Computed values

With r²SCAN, we obtain for Bi on Ta's site in TaC (Fm-3m) (rich limits set by the pure elements or spontaneous vacancies, ignoring other compounds) (remark: not checked against measurements) a heat of solution of bulk bismuth at the Ta-rich limit of 7.18 eV and a heat of solution of bulk bismuth at the C-rich limit of 6.55 eV.

Calculations on Ag incorporated on the Mo sublattice in 2H-MoSe2 (P6_3/mmc, #194) (dopant-favourable growth limit, (Δμ_Ag, Δμ_Mo) = (-0.16, -2.17) eV with respect to the elements) with r²SCAN+rVV10 with HSE06 band edges (remark: the defect may not keep this charge in a larger cell; not checked against measurements) yield an energy of formation for net charge -4 with the electron chemical potential at the VBM of 8.50 eV.

Calculations on an ordered monolayer of the carboxylic acid C7H6O2 (R-COOH → RCOO* + ½ H2, R = phenyl) on (111) face of bare palladium (3.81 molecules per square nanometre, with 2 in the computational cell) with rev-vdW-DF2 (remark: this kind of calculation missed its lab check; r2SCAN+rVV10's magnetism here may be an artefact; such changes were mostly too negative) yield a ΔΦ of -1.43 eV.

Calculations on GaN (wurtzite), Lu content 33.3% of cation sites (ε = 0% (biaxial), (0001) film, Ga32Lu16N48 SQS supercell, collective wurtzite-to-wurtzite inversion via the layered-hexagonal geometry) with r²SCAN+rVV10 yield an average anion displacement during polarization switching, measured against the cations of 1.184 Å and an effective anion charge averaged over the switching path of -3.02 e.

Calculations on an H atom (of a hydroxyl; nearest O at 0.980 and 1.88 Å; its O has Ga at 1.82 Å (which has 4 O), Ga at 2.05 Å (6 O)) at interstitial H (charge -1; as a hydroxyl; nearest metals Ga at 2.3 Å, Ga at 2.6 Å, In at 2.7 Å, Ga at 2.8 Å and Ga at 3.1 Å) in amorphous indium-gallium oxide (1:5 In:Ga) with HSE06 on r²SCAN geometries (remark: such values missed their lab check, which had only other elements; a learned potential made the glass; metals trap two of the electrons, and in HSE06 such forms are almost never as stable as charge +1) yield an electric quadrupole coupling constant C_Q of the ²H nucleus of 0.249 MHz and a quadrupolar asymmetry parameter ηQ of 0.04.

Calculations on an Al atom (bonded to 2 C and Cl, and to F of the surface) of intact adsorbed AlMe2Cl on amorphous SiO2 with 4.1 F per nm² (coverage 0.69 per nm²) with r²SCAN ΔSCF on r²SCAN+rVV10 geometries (remark: its lab check passed, but had no case like this; one small patch, and a learned potential made the glass; the surface is metastable, as it has a lower form; its calibration, in a metal, may not carry over; at best metastable, as a reacted form is lower) yield an Al 2p3/2 core-level binding energy (CLBE, from the surface's pre-adsorption vacuum level, aligned to one measured peak) of 79.60 eV.

Calculations on an ordered monolayer of the phosphonic acid C12H24F3O3P (R-PO(OH)2 → RPO3H* + ½ H2, R = 12,12,12-trifluorododecyl) on bare Ir(111) (3.93 molecules per nm², 1 per cell) with r²SCAN+rVV10 on rev-vdW-DF2 geometries (remark: not checked against measurements; a thicker slab probably binds a little more strongly) yield a monolayer formation energy per molecule from the uncoated substrate and the vapor (negative values favorable) of -2.52 eV.

Calculations on the C–Sn complex (C(O)–Sn(Ga)) in monoclinic Ga2O3 (ground-state structure at each charge state q) with DD-r²SCAN (remark: not checked against measurements) yield a lowest principal elastic dipole moment at charge +1 and EF = Ev (positive sign: defect expands the lattice) of 0.8 eV, a second-largest principal value of the elastic dipole tensor Pij at q = +1 with the Fermi level at the valence band edge (positive sign for expansion) of 17.2 eV and a largest principal value of the elastic dipole tensor in charge state +1 with the Fermi level at the VBM (positive for lattice expansion) of 19.2 eV.

With ωB97M-V//r²SCAN+rVV10, we obtain for the reaction Zr* + 4 F* + 4 NH3(g) → Zr vacancy + Zr(NH2)4(g) + 4 HF(g) at a top Zr atom (originally bonded to 6 F; already out on the surface, 6.4 Å from its lattice site) on fluorinated (-111) facet of m-ZrO2 carrying 18.0 F per square nanometre (1.33 nm² supercell with the surface rebuilt) (remark: r2SCAN+rVV10 missed its lab check on which materials etch; the surface has many rebuilt forms, and lower ones may exist; the surface is metastable, as it has a lower form) an overall reaction energy, normalised to the number of atoms removed of 7.65 eV.

Calculations on B2H6 adsorbed on bare Ti(0001) (coverage 0.84 per nm², reacted: split into BH2 (on Ti), BH3 (on Ti) and H (on Ti), 3 B-H bonds opened) with vdW-DF2 (remark: the same calculation in r2SCAN+rVV10 missed its lab check) yield an E_ads for reactive adsorption from the gas phase (negative if exothermic) of -3.45 eV.

With HSE06, we obtain for Br incorporated on the Se sublattice in ZnMgSe2 (P-4m2, #115) (ordered alloy) (remark: this method missed its lab check) a highest stable charge state of 1 e and a lowest charge state that is stable of 0.00 e.

Calculations on the N–P complex (N(Se)–P(Se)) in 2H-WSe2 (P6_3/mmc, #194) (2H polytype, at the measured lattice, charge 0, C1 symmetry, local vibrational mode: the 5th highest of 7) with r²SCAN yield a harmonic frequency ω of 348 cm-1.

Calculations on Ag on Si's site in 4H-SiC (P63mc) (4H polytype, charge -1, spin 1, on the hexagonal site of Si, about C3v symmetry, nucleus: Si with 4 C at 1.84 to 1.90 Å, 1.84 Å from the atom with the most spin, mean of 6 alike) with HSE06 (remark: the isotropic part lacks core polarization) yield an eigenvalue of A(²⁹Si) closest to zero of 7.59 MHz, an intermediate-magnitude principal value of the ²⁹Si hyperfine tensor of 8.48 MHz and a ²⁹Si principal hyperfine coupling constant of largest magnitude of 8.70 MHz.

Calculations on Mo-O bond breaking by H3PO4(aq) in MoO3 modeled as a MoO2(OH)-OMoO2OH cluster (with 2 extra explicit water molecules and 1 M etchant, route where the new group first attaches to the metal) with r²SCAN-D4/SMD//B3LYP-D4 (remark: this method missed its lab check; the change with temperature is unreliable; a lower path may exist; the metal has fewer neighbors than in many solids, so may react far more easily than its film; the metal may hold too few waters; ωB97M-V's barriers on metals are below measured ones; forms with a further bridge, which can be much lower, were left out) yield a log₁₀(k_TST/s⁻¹) per bond (80 °C, [etchant] = 1 M) of 8.5 and a log₁₀(k_TST/s⁻¹) per bond (160 °C, [etchant] = 1 M) of 7.7.

With PBEsol on r²SCAN+rVV10 geometries, we obtain for a freestanding (010)-oriented nonpolar Pbcn ZrO2 thin film with a thickness of 8 cation layers (indices defined for lattice constants 5.0, 5.6, 5.2 Å, nothing adsorbed) (remark: not checked against measurements; the Pbcn crystal isn't quite a minimum; it may have no barrier to the lower form; only metastable) a surface energy per unit area (mean of both faces) of 2.4 J/m² and a ΔE vs. bulk monoclinic (P21/c) of 648.5 meV per cation.

Calculations on an O atom (neighbours In at 2.11 Å (which has 5 O), In at 2.15 Å (6 O), In at 2.26 Å (6 O); 2.81 Å from the defect) at an O vacancy with one H 2.5 Å away (charge -1; as H on metal; the missing O was bonded to 4 In; the metals nearest to the vacant site are In at 1.6 Å, In at 1.9 Å, In at 2.4 Å, In at 2.6 Å and Zn at 3.6 Å) in amorphous In-Zn oxide (In:Zn = 2:1) with HSE06 on r²SCAN geometries (remark: such values missed their lab check; a learned potential made the glass; it may ionize in a larger cell; metals trap two of the electrons, and in HSE06 such forms are almost never as stable as charge +1) yield a ¹⁷O quadrupolar coupling constant C_Q of 3.28 MHz and a quadrupolar asymmetry parameter ηQ of 0.25.